First-principles data

Calculations on a neutral Sn vacancy in SnSi2Ge3 (Cm) (30-atom cell) with r2SCAN yield a computed gap between filled and empty levels of 0.000 eV. With PBE+D3(BJ), we obtain for N substituting for S (site 3 of 3) in W2S3Se (P3m1) (1 in 12) a computed gap between filled and empty levels of 0.000 eV. With PBE, we obtain for a neutral Sn-site vacancy in SnGeSi6 (R3m) (periodic cell with 32 atoms) (remark: doubtful: the moment doesn't fit the electron count, so bands are partly filled on this k-mesh) a computed gap between filled and empty levels of 0.000 eV. Calculations on Ag substituting for Ca in Ca2ZnP2 (I4/mmm) (1/10 substitution) with LDA yield a computed gap between filled and empty levels of 0.000 eV. Calculations on a neutral Si antisite on the Co site in IrCoSi2 (P2_1) (periodic cell with 32 atoms) with PBE yield a computed gap between filled and empty levels of 0.000 eV. With HSE06, we obtain for Ru substituting for Re (site 2 of 4) in MoRe2Se4 (P1) (1/8 substitution) a computed gap between filled and empty levels of 0.743 eV, a net spin moment of the cell of 1 μB and a largest spin moment on one atom of 0.581 μB. With PBEsol, we obtain for Pd substituting for Ge in SiGeO4 (Cmmm) (1 in 4) a computed gap between filled and empty levels of 0.569 eV. With r2SCAN+rVV10, we obtain for Bi substituting for Se (site 3 of 3) in SnGeSSe3 (P3m1) (1 in 12) a computed gap between filled and empty levels of 0.000 eV. With PBEsol, we obtain for a neutral Mo-on-W antisite in W2MoSi6 (C222) (36-atom cell) a computed gap between filled and empty levels of 0.000 eV. Calculations on a B substitutional in a sheet of C (+3.2% in-plane biaxial strain, 1 in 32 substituted) with HSE03 yield a computed gap between filled and empty levels of 0.000 eV, a net spin moment of the cell of 1 μB and a largest spin moment on one atom of 0.123 μB. Calculations on P substituting for O (site 1 of 2) in HfThSi2O8 (I-4m2) (1 in 24) with HSEsol yield a computed gap between filled and empty levels of 1.854 eV, a net spin moment of the cell of 1 μB and a largest spin moment on one atom of 0.280 μB. Calculations on C substituting for Ge (site 2 of 7) in Sn3Si4Ge7 (R3m) (doped with 4.76% carbon) with PBE yield a computed gap between filled and empty levels of 0.000 eV. Calculations on a neutral Ge-site vacancy (site 6 of 8) in SnSi3Ge4 (Cm) (periodic cell with 48 atoms) with HSE06 yield a computed gap between filled and empty levels of 0.000 eV, a net spin moment of the cell of 0.000 μB and a largest spin moment on one atom of 0.000 μB. Calculations on a Ga substitutional (site 2 of 2) in 4H-Ge (12.5% Ga-doped, under -3% (0001) epitaxial strain) with PBE+D3 yield a computed gap between filled and empty levels of 0.000 eV. Calculations on a neutral Ga antisite on the P site (next to 2 Al and 2 Ga) in GaAl5P3Sb3 (P1) (periodic cell with 24 atoms) with LDA yield a computed gap between filled and empty levels of 0.000 eV. With r2SCAN, we obtain for Ag substituting for Si (site 2 of 2) in GeSi3O8 (Immm) (1/9 substitution) a computed gap between filled and empty levels of 0.000 eV.